- Zr2TiMoC4 (R3m), Ge substituting for C (next to 3 Mo and 3 Zr), 1 in 16: PET-OMAD-S (machine-learned potential) (remark: doubtful: the cell, or its vacuum, may be too small for this result) substitution energy 1.86 eV
- Y4Ag4SeS3Te4 (Cm): r2SCAN hole mass (harmonic mean over directions) 0.571 m_e, energy of mixing from YAgSeTe and YAgSTe in the R-3m structure 3.491 meV/atom